formula & case & theory & remark & infrared intensity per cell for polarization perpendicular to the surface [km/mol] \\
\hline
hydroxylated (101) face of α-cristobalite SiO$_{2}$ with 4.9 OH nm⁻² present as single silanols & band of the O-H stretch of weakly hydrogen-bonded OH bonded to Si (the higher in wavenumber of 2 such; one mode per cell) at the reacting site before the step O-SiMe3* + Sn(NMe2)4 → O-Sn(NMe2)3* + SiMe3(NMe2) (earlier: SiMe3(NMe2) binds at O-H and loses NMe2 as HNMe2), lateral cell size 1.6 nm² & rev-vdW-DF2 & not checked against measurements & 0.7 \\
Si(100)-(2×1), with one H on each dimer atom & band of the C-H stretch of CH2 bonded to two C (mixed with the antisymmetric C-H stretch of CH2 bonded to C and Si; one mode per cell) at the reacting site after the step Si-H* + Si(nPr)Cl3 → Si-Si(nPr)Cl2* + HCl, 1.2 nm² cell & r²SCAN+rVV10 & not checked against measurements; the product may have lower forms & 0.2 \\